DFT results

AuInGa₄Se₈ in F-43m was studied in MACE-MPA-0 (machine-learned potential), where its mean atomic volume equals 23.9 Å3/atom. Within LDA+U, Ta3NbO10 in Pm is found to have a computed energy band gap of 2.71 eV. A sheet of Sb2Se3 was studied in GGA-PBE, where its ⟨d_NN⟩ equals 2.856 Å, its thickness excluding van der Waals radii equals 6.907 Å, its a equals 4.066 Å and its ⟨d_NN⟩ (Sb site, 6-fold coordination) equals 2.917 Å. Within LDA, GaAlO3 in R3c (+1% biaxial strain in the (0001) plane, other dimensions held) (remark: doubtful) is found to have an elastic strain energy of 3.137 meV/atom. BaHgO2 in R-3m (+2.4% uniaxial strain along [1-100], other dimensions held) was studied in HSE06@PBE, where its computed energy band gap equals 3.80 eV. Al₃As₂Sb in I-4m2 (uniaxial ε_[001] = +1.5%, ε_⊥ = 0) was studied in PBE+D3(BJ), where its computed E_g^dir equals 1.178 eV. Within GGA-PBE, BaPbHf₂O₆ in P4/mmm (remark: doubtful) is found to have a harmonic mean of the directional hole effective masses of 1.587 m_e. Within revPBE, ScGaN2 in P3m1 (at 5 GPa) is found to have a harmonic mean of the directional hole effective masses of 2.253 m_e.